Calculated properties

| compound | space group | theory | remark | result |
|---|---|---|---|---|
| Cs2CN4 | Pnma, No. 62 | G0W0 with the Bethe-Salpeter equation (from r2SCAN) | - | calculated optical energy gap from BSE on top of G0W0 4.79 eV; lowest direct excitonic transition energy from G₀W₀ and the Bethe–Salpeter equation 4.79 eV; calculated exciton binding energy included in the optical gap 2.89 eV |
| RaAsS3 | P2_1/c, No. 14 | G0W0 with the Bethe-Salpeter equation (from r2SCAN) | - | calculated optical energy gap from BSE on top of G0W0 3.34 eV; lowest direct excitonic transition energy from G₀W₀ and the Bethe–Salpeter equation 3.35 eV; calculated exciton binding energy included in the optical gap 0.57 eV |
| ZnBeSe4C4N4 | P2_1, No. 4 | G0W0 with the Bethe-Salpeter equation (from r2SCAN) | - | calculated optical energy gap from BSE on top of G0W0 4.36 eV; lowest direct excitonic transition energy from G₀W₀ and the Bethe–Salpeter equation 4.43 eV; calculated exciton binding energy included in the optical gap 1.68 eV |
| As8O11 | P1, No. 1 | G0W0 with the Bethe-Salpeter equation (from r2SCAN) | estimated for the indirect exciton, with the direct one at 3.49 eV | calculated optical energy gap from BSE on top of G0W0 3.29 eV |